According to r2SCAN, CaLaGe3 [Fddd] has a volume of 26.1 Å³/atom.